HISS + one-dimensional multiphonon theory with HSE06 coupling gives the O-P pair (Oᵢ–P_Si) in alpha-quartz SiO₂ [P3₂21, No. 154] (total magnetic moment 1 μB for q = 0 and 0 μB for q = -1, metastable configuration at q = -1) (remark: from an extrapolated curve; other routes probably dominate; depends on where the coupling is taken; such values missed their lab check badly, and real capture can be far faster) a direct multiphonon hole capture cross-section at 300 K, charge state -1 of 3.9e-24 cm².
HSE06 ΔSCF gives an O atom (bonded to 3 Al at 1.76 to 1.89 Å; 3.9 Å from the defect's centre; 4.3 Å into the amorphous Al2O3 from the interface at the C face (000-1) of 4H-SiC) at an O vacancy (charge 0; 2.1 Å into the amorphous Al2O3 from the interface at the C face (000-1) of 4H-SiC) in a stack of Al2O3 on 4H-SiC(0001) (remark: atoms' shifts narrowly missed their lab check; one small model of the interface) an O 1s BE shift vs. the same atom without the defect of 0.13 eV.
hybrid DFT (HSE06) gives Mg on Hf's site next to interstitial H in HfZrO4 [Pc] (net spin 0 μB at charge +1 and 1 μB at charge 0) (remark: one charge is never the lowest (negative U); one vibration describes it poorly; from an extrapolated curve; such values missed their lab check) a HR factor, q = +1, starting at the q = 0 geometry of 41 and a HR factor, q = 0, starting at the q = +1 geometry of 120.
hybrid DFT (HSE06) gives H at an interstitial site in amorphous Sn-Zn oxide (Sn:Zn = 2:1 at. ratio) (average of 4 sites, each coordinated by 1 Sn) (remark: a learned potential made the glass; not checked against measurements; in r2SCAN it would probably ionise first at most sites; a larger cell would probably lower r2SCAN's barrier at some sites) an easiest single-hop barrier for hydrogen migration among the metal cations, charge state -1 of 0.82 eV.
r²SCAN+rVV10 with HSE06 band edges gives an Au-on-Ge substitution (AuGe) in ordered GeSe₀.₇₅S₀.₂₅ [P1̄, No. 2] (ordered alloy, Wyckoff position 2i with 1 S and 2 Se neighbors at an average distance of 2.53 Å) (remark: a further charge may be stable; this method missed its lab check) a highest stable charge state of 0.00 e and a lowest stable charge state of -3 e.
PBEsol on r²SCAN geometries predicts that atomic Ti incorporated interstitially in silicon-rich a-SiN:H ([H] = 13 at.%) (charge state 0, averaged over the lowest-energy site in each cell) (remark: not checked against measurements; the glass is a bond-switching model) has a dissolution energy relative to bulk Ti of 0.39 eV and an insertion energy relative to an isolated Ti atom of -5.43 eV.
r²SCAN+rVV10//rev-vdW-DF2 predicts that HI adsorbed on Al-terminated D023-ZrAl3(110) (remark: the same calculation in rev-vdW-DF2 missed its lab check on binding energies; some starts fell apart, so it may be short-lived) has a ΔG_ads (harmonic approximation, 200 °C, 10 Pa) of 0.67 eV, a ΔG_ads (harmonic approximation, 300 °C, 10 Pa) of 0.89 eV and a ΔG_ads (harmonic approximation, 400 °C, 10 Pa) of 1.10 eV.
ωB97X-D3(BJ) gives gaseous BMe2(NC4H8)⁺ (doublet, cation of: dimethyl(pyrrolidino)borane) a r(B-C) (center to ligand) of 1.554 angstrom, a distance between the boron and nitrogen atoms of 1.506 angstrom, an angle between two B–C bonds of 127 deg and a C–B–N angle of 117 deg.
DFT (r2SCAN) gives Sc diffusing by the vacancy mechanism in Al₂Au [Fm3̄m, No. 225] (replacing aluminum, with an aluminum-site vacancy as its partner) a Q_Bader(Sc), lowest-energy state of 1.63 e, a m_Sc, lowest-energy state of 0 Bohr magnetons, a defect relaxation volume in the ground state of 4.1 Å^3, a shortest Sc–Au interatomic distance in the most stable configuration of 2.65 angstrom and a shortest Sc–Al interatomic distance in the most stable configuration of 3.02 angstrom.
detailed balance with unit sticking on r²SCAN+rVV10//rev-vdW-DF2 predicts that Al(N(CH3)2)2(Me-amd) adsorbed on Al-terminated RuAl(100) (Me-amd: N,N'-dimethylacetamidinate) (remark: the same calculation in rev-vdW-DF2 missed its lab check on binding energies) has a base-10 logarithm of the desorption rate constant in s⁻¹ at 300 °C of -2.0 and a base-10 logarithm of the desorption rate constant in s⁻¹ at 400 °C of 1.8.
DFT (r2SCAN) predicts that Ga on Ge's site next to Si on Ge's site in diamond-cubic Ge [Fd-3m] (at the measured lattice, charge -1, C3v symmetry, atom: the defect's Si, with 1 Ga and 3 Ge as neighbours) has an ωE (stiffest axis, all other atoms clamped) of 354 cm-1, a middle principal Einstein frequency of the atom with the rest of the lattice held fixed of 344 cm-1 and an Einstein wavenumber along the softest principal axis (all other atoms fixed) of 344 cm-1.
RPBE gives a single Nb adatom at a densely packed step edge of Rh(100) (remark: the same calculation in r2SCAN+rVV10 missed its lab check on barriers) a terrace migration energy for hopping, upper terrace of 1.062 eV, a migration barrier along the step bottom, by hopping of 0.785 eV, an E_hop for descent over the step (from the upper edge) of 1.654 eV, an Ehrlich–Schwoebel barrier for hopping (step-descent saddle energy minus terrace saddle energy) of 0.886 eV, an Eex for descent of the step (from the upper edge) of 0.608 eV and an Ehrlich–Schwoebel barrier for exchange (step-descent saddle energy minus terrace saddle energy) of -0.160 eV.